DFT results

crystal; symmetry; system; method; result
1T-titanium(IV) selenide; -; 2D sheet, thickness of 5 layers; DFT (PBEsol); work function 5.4 eV
MgZnSe2; P3m1; -; DFT (PBE); "lattice constant a 4.143 Å; lattice constant c 13.58 Å"
(100)-oriented monoclinic sodium azide surface; -; film 17.7 angstroms in thickness; DFT-LDA; electron affinity 1.8 eV
(111)-oriented fluorite-type cobalt disilicide surface; Fm3̄m, #225; film 9.3 angstroms in thickness; LDA (VWN); theoretical band gap 0.0 eV